First-principles data

Q: What does r2SCAN meta-GGA give for hcp-Ru STGB (101̄1)[12̄10] with Pt solute (most stable site, one solute atom per 0.66 nm²)?
A: The shortest Pt-Ru distance from the solute is 2.64 Å, the Q_Bader(Pt solute) is -0.58 e and the Voronoi volume of the Pt solute is 14.1 Å³.